DFT results

| formula | space group | method | result |
|---|---|---|---|
| BaSi7P10 | P1 | DFT-HSE06 | calculated largest spacing between adjacent energy levels near the Fermi level 1.411 eV; calculated energy gap between occupied and unoccupied states 1.411 eV |
| MgNbCo2 | P4/mmm | mBEEF | DOS within ~0.2 eV of E_F 0.552 states/eV per atom; average electron speed at the Fermi level 3.712 10⁵ m/s; spin polarization near E_F 17.36 %; maximum site-projected spin moment 1.105 Bohr magnetons |